DFT results

compound, symmetry, case, method, remark, result
4H-SiC, P63mc, "F_{C}-Va_{C} pair, 4H polytype, charge -1, C1 symmetry, atom: the defect's F, with 1 Si as neighbours", PBEsol at r2SCAN's lattice, -, "single-atom (Einstein) wavenumber (stiffest axis, with all other atoms held) 606 cm-1"
c-Si, -, "As_{Si}-Si_{i} pair, charge +1, C1 but nearly Cs symmetry, atom: the defect's Si, with 6 Si and 1 As as neighbours", DFT (r2SCAN), the structure may be metastable in r2SCAN; further local modes may be missing, "single-atom (Einstein) wavenumber (stiffest axis, with all other atoms held) 345 cm-1; single-atom (Einstein) wavenumber (middle axis, with all other atoms held) 235 cm-1; single-atom (Einstein) wavenumber (softest axis, with all other atoms held) 211 cm-1; single-atom (Einstein) wavenumber (stiffest axis, with all other atoms held, 64-site cell, one k-point) 362 cm-1"
α-quartz SiO2, P3221, "Al_{Si} defect, charge -1, C2 symmetry, atom: the defect's Al, with 4 O as neighbours", PBEsol at r2SCAN's lattice, -, "single-atom (Einstein) wavenumber (stiffest axis, with all other atoms held) 565 cm-1"
monoclinic HfO2, P21/c, "Sn on Hf's site next to interstitial O, charge +2, C1 symmetry, atom: the defect's O, with 2 O and 2 Hf as neighbours", DFT (r2SCAN), -, "single-atom (Einstein) wavenumber (stiffest axis, with all other atoms held) 635 cm-1; single-atom (Einstein) wavenumber (middle axis, with all other atoms held) 492 cm-1; single-atom (Einstein) wavenumber (softest axis, with all other atoms held) 350 cm-1"